PBEsol gives GaAl$_{2}$BN$_{4}$ (Pmm2) a lowest Γ-point phonon frequency excluding acoustic modes (imaginary reported as negative) of 171.3 cm⁻¹, a ⟨ε$_{∞}$⟩ of 5.027 and an orientationally averaged refractive index in the long-wavelength limit of 2.242. SevenNet-0+D3(BJ) (machine-learned potential) gives ZrRuN2 (R-3m) (-3% uniaxial strain along [11-20]) a lowest Γ-point phonon frequency excluding acoustic modes (imaginary reported as negative) of -167.4 cm⁻¹.